Calculated properties

Crystal  Symmetry  Functional  Remark  Net magnetic moment [μB/atom]
Dy6Ni16Ge7  Fm-3m  DFT-r2SCAN  4f moments left out  0.00
AgTaO3  R-3c  DFT-HSE06  -  0.00
In8Te  P-3m1  r²SCAN+rVV10  -  0.00
CaMgAl2Si2N6  Pc, No. 7  DFT-r2SCAN  -  0.00
CrB-type ScSi  -  DFT-r2SCAN  -  0.00
RbSnGeSiP3  Pnma, No. 62  r²SCAN+rVV10  -  0.00
Ti13Pt19N6  Pm-3m, No. 221  DFT-r2SCAN  -  0.00
AcThB4C2  R-3m  DFT-r2SCAN  -  0.00
BeTa2Sb2O9  C2/c  DFT-r2SCAN  -  0.00
Sc2CuC2  I4/mmm, No. 139  DFT-r2SCAN  -  0.00
KHg4Ga5Se6S6  P1, No. 1  DFT-r2SCAN  -  0.00
InGaI3  P21/c  r²SCAN+rVV10  -  0.00